Calculated properties

Calculations on TlYbLi2 in Fm-3m with r2SCAN yield a density of 7.81 g/cm³, a cohesive energy of 2.09 eV/atom and a states at Fermi level of 1.236 per eV per atom. Calculations on Ni3H4 in Pm-3m with PBEsol, Reuss's bound at 300 K yield a Reuss bulk modulus at 300 K by PBEsol of 171 GPa. With DD-RSH-CAM with spin-orbit coupling, we obtain for SnInLiTe4 in I-4 a calculated excess of the least direct gap over the band gap by DD-RSH-CAM of 0.28 eV. With r2SCAN, from the optical spectrum, we obtain for CoMo2B2 in Immm a plasma energy of the free electrons of 4.25 eV.